Crystal; System; Method; Result
gaseous HfHF2⁻; singlet, anion of: difluorohydridohafnium; ωB97X-D3(BJ); "hafnium–hydrogen distance 1.929 Å; distance from the hafnium centre to a ligand fluorine atom 1.946 Å; F-Hf-F bond angle 123 degrees; angle F-Hf-H 118 degrees"
gaseous HfH(NMe2); name: (dimethylamido)hydridohafnium; ωB97X-D3(BJ); "distance from the hafnium centre to a ligand hydrogen atom 1.860 Å; hafnium–nitrogen distance 1.987 Å; angle H-Hf-N 129 degrees"
gaseous HfH2Cl⁺; singlet, cation of: chlorodihydridohafnium; ωB97X-D3(BJ); "distance from the hafnium centre to a ligand hydrogen atom 1.792 Å; hafnium–chlorine distance 2.229 Å; narrowest Cl–Hf–H angle 102 degrees; maximum Cl-Hf-H angle 103 degrees; H-Hf-H bond angle 104 degrees"